Simulation summary

formula	symmetry	system	functional	remark	result
Hg2 Mg1 S3(1 0 0) slab	Cmc2_1	18.4 Å thick	r2SCAN meta-GGA	-	E_vac − E_CBM 4.61 eV
defect chalcopyrite HgAl2Te4	-	-	HSE06 hybrid DFT	-	calculated max. energy gap near EF 1.983 eV; calculated energy separation between the highest filled and lowest empty states 1.983 eV
C1 Pt1 Sc3	Imma	neutral Sc antisite on the Pt site, supercell of 30 atoms	r2SCAN meta-GGA	-	average outward displacement of the defect's nearest neighbors 0.426 Å; greatest distance moved by any host atom 0.496 Å
Magnéli phase Ti5O9	-	Ti-site In (site 1 of 6), sublattice concentration 1/10	BEEF-vdW	doubtful: it includes the strain energy of another functional's geometry	substitution energy 3.94 eV
As1 O6 Sb1 U1	Cm	-	HLE16	-	calculated Eg 0.88 eV
Ca1 Cu1 O2(0 0 1) slab	Cmcm	5.7 Å thick	r2SCAN meta-GGA	-	average nearest-neighbor distance 1.980 Å; film thickness measured between the outermost atomic centers 3.919 Å; shortest interatomic distance 1.824 Å
Ba2 H2 S1	P-3m1	S-site Se, sublattice concentration 1/6	HSE06 hybrid DFT	-	calculated max. energy gap near EF 3.033 eV; calculated energy separation between the highest filled and lowest empty states 3.033 eV
Ta2CrRu	Fm-3m	Au substituting for Ru, 1 in 8	HSE06 hybrid DFT	-	electronic DOS in a window of about ±0.4 eV centered on the Fermi energy 0.289 states/eV per atom